Calculated properties

Crystal, System, Method, Remark, ΔE_TS (vs. separated reactants) [eV], Energy barrier with respect to the adsorbed state [eV], "Shift of the transition-state energy by the inhibitor, inhibited less uninhibited surface, each at its best site [eV]", E(adsorbed products) − E(separated reactants) [eV], Reaction energy from the separated reactants to the separated products [eV]
OH-terminated amorphous Al2O3 (7.2 OH nm⁻²), "reaction O-H* + GaMe3 → O-GaMe2* + CH4 (GaMe3 = trimethylgallium) at a full inhibitor layer of (dimethylamino)trimethylsilane (bound by SiMe3(NMe2) + H* → SiC3H9* + C2H7N; 2.7 per nm²), less one molecule per cell,, 1.11 nm² supercell", rev-vdW-DF2//r²SCAN+rVV10, not checked against measurements; one patch of a glass that a learned potential made; the slab has a lower form, -0.68, 0.38, -0.01, -2.41, -2.17